First-principles data

Crystal	Case	Functional	Remark	Binding energy of the Ir 4f7/2 photoemission line (zero at the Fermi level, calibrated using one measured line) [eV]	Ir 4f7/2 BE shift from the substrate signal [eV]	Initial-state component of the Ir 4f7/2 binding energy shift with respect to the substrate line [eV]	Core-hole screening contribution to the Ir 4f7/2 BE shift relative to the substrate signal [eV]
Ir(111)-(2×2)-O (θ = 1/4, fcc sites)	surface Ir atom (bonded to 9 Ir, and to Cl of the adsorbate; 1.2 Å below the adsorbate-free surface's top heavy atom; one of 2 alike) beside reacted SiHCl3 (split into Cl2Si (on Ir and O), H (on O) and Cl (on Ir)), at a coverage of 0.98/nm²	r²SCAN ΔSCF on r²SCAN+rVV10 geometries	its lab check passed, but had no case like this; other products may be lower	60.50	-0.31	-0.34	0.03